Simulation summary

According to r²SCAN shifted to the HSE06 gap, AcRuO4Br (C2/m, monoclinic) has a nb(589 nm) of 2.01, an index of refraction at 589 nm for light polarized 11° from the c-axis of 2.27 and a principal refractive index at 589 nm (25° from a) of 2.32.

At the r²SCAN+rVV10 shifted to the HSE06 gap level, C12H18O4 (P-1, triclinic) shows a principal refractive index at 589 nm (36° from a) of 1.58, a refractive index at 589 nm in a direction 45° from the b axis of 1.60 and a refractive index at 589 nm in a direction 48° from the b axis of 1.63.

According to r²SCAN shifted to the HSE06 gap, Bi2CdGeO6 (Pbcn, orthorhombic) has an a-axis refractive index at 589 nm of 2.21, a nb(589 nm) of 2.15 and a refractive index along the c axis at 589 nm of 2.25.

According to r²SCAN shifted to the HSE06 gap, SrAgZnF6 (C2/c, monoclinic) has an index of refraction at 589 nm for light polarized 40° from the c-axis of 1.47, a principal refractive index at 589 nm (42° from a) of 1.57 and a nb(589 nm) of 1.64.

According to r²SCAN shifted to the HSE06 gap, BaAc2PtO5 (P4/mbm, tetragonal) has an ordinary index no at 589 nm (E ⊥ c) of 2.24 and a refractive index along the c axis at 589 nm of 2.25.

According to r²SCAN shifted to the HSE06 gap, NbO2F (Ima2, orthorhombic) has an a-axis refractive index at 589 nm of 2.05, a nb(589 nm) of 1.88 and a refractive index along the c axis at 589 nm of 2.23.

According to r²SCAN+rVV10 shifted to the HSE06 gap, NaGeVSe3 (P21/m, monoclinic) has an index of refraction at 589 nm for light polarized 3° from the c-axis of 3.07, a refractive index at 589 nm nearly normal to the bc plane of 3.13 and a nb(589 nm) of 4.17.

According to r²SCAN shifted to the HSE06 gap, AcCuIO6 (C2, monoclinic) has an index of refraction at 589 nm for light polarized 6° from the c-axis of 1.84, a nb(589 nm) of 1.87 and a refractive index at 589 nm nearly normal to the bc plane of 1.93.

At the r²SCAN shifted to the HSE06 gap level, Fr2ThF6 (Immm, orthorhombic) shows an a-axis refractive index at 589 nm of 1.54, a nb(589 nm) of 1.54 and a refractive index along the c axis at 589 nm of 1.55.

According to r²SCAN+rVV10 shifted to the HSE06 gap, Cs2TiIBr5 (I4mm, tetragonal) has an ordinary index no at 589 nm (E ⊥ c) of 2.30 and a refractive index along the c axis at 589 nm of 2.47.

At the r²SCAN shifted to the HSE06 gap level, Ba2B6O9(OH)4 (P21, monoclinic) shows an index of refraction at 589 nm for light polarized 14° from the c-axis of 1.63, a principal refractive index at 589 nm (24° from a) of 1.65 and a nb(589 nm) of 1.66.

According to r²SCAN+rVV10 shifted to the HSE06 gap, RbTlAgBr6 (C2, monoclinic) has a principal refractive index at 589 nm (37° from a) of 1.92, a nb(589 nm) of 2.74 and an index of refraction at 589 nm for light polarized 44° from the c-axis of 2.95.